formula, space group, system, method, remark, defect formation enthalpy ΔH_f [eV]
trigonal MnS2O6F2, "P-3, no. 147", "neutral interstitial Cu atom, 33-atom cell, μ_i = μ_i(pure element)", r²SCAN+rVV10, doubtful, 2.12
cubic Cs2UBr6, "Fm-3m, no. 225", "neutral Cs vacancy, 36-atom cell, μ_i = μ_i(pure element)", GGA-PBEsol, -, 2.53
orthorhombic Ru15Rh, "Amm2, no. 38", "neutral antisite Rh on the Ru sublattice (site 11 of 11), in the ruthenium-rich limit, using a cell of 48 atoms", GGA-PBEsol, -, 0.09
tetragonal TaNb2MoCo12, "I4mm, no. 107", "neutral Nb vacancy (site 2 of 2), 32-atom cell, μ_i = μ_i(pure element)", r²SCAN, "doubtful: the cells may be in different spin or electronic states, so their differences needn't come from the stated change", 1.82
tetragonal VCuAl, "I4mm, no. 107", "neutral antisite vanadium on the Al sublattice, 27-atom cell, μ_i = μ_i(pure element)", DFT-LDA, doubtful: it includes the strain energy of another functional's geometry, 0.87
tetragonal Y2NiAl8, "P4/mmm, no. 123", "neutral Al vacancy (site 3 of 3), 33-atom cell, μ_i = μ_i(pure element)", PET-OMat-S (machine-learned potential), -, 1.56
tetragonal Y5Zn2Bi, "I4/mcm, no. 140", "neutral Y vacancy (12-fold site), 32-atom cell, μ_i = μ_i(pure element)", HSE, doubtful: it includes the strain energy of another functional's geometry, 2.08
monoclinic NaCu2H2Se2O10, "C2/m, no. 12", "neutral H vacancy, 34-atom cell, μ_i = μ_i(pure element)", GGA-PBEsol, -, 2.49
orthorhombic Cs4TlBi3, "Pmm2, no. 25", "neutral Tl vacancy, 32-atom cell, μ_i = μ_i(pure element)", PET-OMat-S (machine-learned potential), -, 0.61
orthorhombic Sc3Te4, "Cmmm, no. 65", "neutral Te vacancy (4-fold site), in the scandium-rich limit, using a cell of 28 atoms", r²SCAN+SOC, doubtful: it includes the strain energy of another functional's geometry, 1.34
trigonal Sr3PtIn3Sn2, "P31m, no. 157", "neutral antisite Sn on the In sublattice, 27-atom cell, μ_i = μ_i(pure element)", r²SCAN+rVV10, doubtful: it includes the strain energy of another functional's geometry, 0.03
monoclinic Cd5ZnS5Te, "Cm, no. 8", "neutral interstitial H atom, 36-atom cell, μ_i = μ_i(pure element)", vdW-DF-cx, doubtful: it includes the strain energy of another functional's geometry, 1.77
PdZn7, Fm-3m, "neutral Pd-on-Zn antisite (next to 2 Pd and 10 Zn), 32-atom cell, Pd-rich", GGA-PBEsol, doubtful, -1.59
trigonal LaIrSb, "P31m, no. 157", "neutral antisite Sb on the Ir sublattice (next to 6 La and 3 Sb), 27-atom cell, μ_i = μ_i(pure element)", GGA-PBEsol, -, 1.37
MnCo3B2, Fmm2, "neutral B vacancy, 36-atom cell, from the pure elements", GGA-PBEsol, -, 1.46
rhombohedral Mg2Pt3Si, "R-3m, no. 166", "neutral Mg vacancy, 24-atom cell, μ_i = μ_i(pure element)", vdW-DF3-opt2, -, 1.84
Te2Se, -, "neutral Te vacancy (6-fold site) in a sheet, in the selenium-rich limit, using a cell of 48 atoms", GGA-PBEsol, -, 0.86
hexagonal Co7Ge4, "P-6m2, no. 187", "neutral Co vacancy (site 2 of 4), in the cobalt-rich limit, using a cell of 33 atoms", r²SCAN, doubtful, -0.48
tetragonal ordered Ba0.5Sr0.5Zn, "P4/mmm, no. 123", "neutral Ba self-interstitial, 32-atom cell, μ_i = μ_i(pure element)", HSE, doubtful: it includes the strain energy of another functional's geometry, 2.03
rhombohedral Mo3Se3I, "R-3, no. 148", "neutral I vacancy, 28-atom cell, μ_i = μ_i(pure element)", r²SCAN, -, 2.75
H6Cu3NiO6Cl2, R-3m, "neutral O vacancy, 36-atom cell, from the pure elements", DFT-LDA, doubtful: it includes the strain energy of another functional's geometry, 3.69
NaSr2LaS4, P2/m, "neutral La-on-Sr antisite (site 2 of 2), 32-atom cell, from the pure elements", MACE-MPA-0 (machine-learned potential), -, -0.46
cubic Ti6Rh7Al16, "Fm-3m, no. 225", "neutral interstitial Mg atom, 29-atom cell, μ_i = μ_i(pure element)", vdW-DF2, -, -0.10
trigonal ordered Sn0.3125Ge0.625Si0.0625, "P3m1, no. 156", "neutral Ge vacancy (site 8 of 10), 48-atom cell, μ_i = μ_i(pure element)", PET-OMat-S (machine-learned potential), -, 1.27